Calculated properties

## reaction Ir(C2H4)2(acac)* + H* → Ir(C2H4)2* + Hacac* on Ir(100), Hacac: acetylacetone (enol), acac: acetylacetonate
RPBE//rev-vdW-DF2 results
remark: the saddle is only one stage's, and another may be higher; DFT didn't follow the whole path; an earlier saddle may be higher
transition-state energy relative to the separately adsorbed reactants: 0.93 eV

## the reaction Rh(EtCp)(cod)* + O* → Rh(cyclo[C(CHCH3)CHCHCHCH])(cod)* + OH* on Rh(211) precovered with 7.9 O per nm², 1.78 nm² cell, cod: 1,5-cyclooctadiene
optB88-vdW//rev-vdW-DF2 results
remark: the same calculation in rev-vdW-DF2 missed its lab check on clean surfaces' barriers; the layer rearranges into a higher form than its reference, and a lower one may exist
transition-state energy relative to the separately adsorbed reactants: 1.48 eV

## reaction Ru(Me-amd)2(CO)2* + O* → Ru(CH3NC(CH3)NCH2)(Me-amd)(CO)2* + OH* on Ru(0001) precovered with 5.0 O per nm², 1.59 nm² cell, Me-amd: N,N'-dimethylacetamidinate
r2SCAN+rVV10//rev-vdW-DF2 results
remark: the same calculation in rev-vdW-DF2 missed its lab check on clean surfaces' barriers
transition-state energy relative to the separately adsorbed reactants: 1.51 eV

## reaction TiI4* + Si* → TiI3* + SiI* on Si/Ti-terminated C54-TiSi2(131) (axes a < b < c)
optB88-vdW//rev-vdW-DF2 results
remark: the same calculation in rev-vdW-DF2 missed its lab check; a lower path, on which other bonds change too, may exist
transition-state energy relative to the separately adsorbed reactants: 1.48 eV